formula, case, functional, remark, core-level Ir 4f binding-energy shift (relative to interstitial Ir at charge -3) [eV], final-state (screening) part of the Ir 4f shift (relative to interstitial Ir at charge -3) [eV]
β-silicon nitride, "Ir interstitial (Ir_i), charge +3, atom: Ir with 6 N at 2.27 Å and 6 Si at 2.84 Å, part of the defect", r2SCAN ΔSCF, "such values missed their lab check, which had only other elements; the frozen core may make Ir's shifts too large; less sure, as charge may have moved towards the hole", 7.02, -0.42